We ran r2SCAN + spin-orbit coupling on NiPd₁₄Sb (Amm2) and found that its Ni orbital moment for magnetization along the c axis is 0.064 Bohr magnetons and its Ni orbital moment for magnetization along the b axis is 0.076 Bohr magnetons.
When ordered Sr₁.₅Ca₀.₅Sb (Immm) is calculated with r2SCAN+rVV10, the formation energy from the elements is -1.1 eV/atom.
When Ba₂Zn₂Al₃ (C2/m) is calculated with DFT (r2SCAN), the mean Ba Bader volume is 31.9 Å³, the mean Zn Bader volume is 29.5 Å³ and the mean Al Bader volume is 24.2 Å³.
When La₃ScS₆ (R-3) is calculated with r2SCAN+rVV10, the energy above the hull (EAH) is 77 meV/atom, the cohesive energy per atom is 5.94 eV/atom and the density is 3.97 g/cm3.
When Ca₂ZnN (Cmcm) is calculated with DFT (r2SCAN), the CIELAB lightness L* is 71, the CIE 1976 a* coordinate is 0.00, the b* is 4 and the C* is 4.
We ran r2SCAN+rVV10 on C₃₀H₁₈F₄ (P-1) and found that its mean C Bader volume is 10.2 Å³, its mean H Bader volume is 6.4 Å³ and its mean F Bader volume is 15.9 Å³.
We ran DFT (r2SCAN) on YOsB₂ (Pnma) and found that its formation energy from the elements is -0.6 eV/atom.
When Ca₂Pt₃AuGa₄ (P-4m2) is calculated with DFT (r2SCAN), the ħω_p (intraband, unscreened) is 4.98 eV, the minimum unscreened ħω_p over polarizations is 3.77 eV, the lowest plasmon excitation energy is 12.23 eV, the −Re(ε)/Im(ε) at a wavelength of 633 nm is 1.1, the opaque-surface solar absorptance α_sol is 29 % and the visible light transmittance of a 10 nm film is 36 %.